Computed values

We ran mBJ on ZrPtO4 [I41md] and found that its mh* (harmonic average over directions) is 2.073 mₑ.